First-principles data

- surface reaction N₂H₄(ad) → NH₂NH(ad) + H(ad) on ethylbenzene-modified Mo(110) (1.7 molecules nm⁻²), 1.75 nm² cell, PhEt: ethylbenzene: optB88-vdW//rev-vdW-DF2 (remark: the same calculation in rev-vdW-DF2 missed its lab check on clean surfaces' barriers; the search may have missed a lower arrangement of the layer; the clean surface's cell may differ in width) transition-state energy relative to that on the clean surface, both referenced to the gas phase 0.27 eV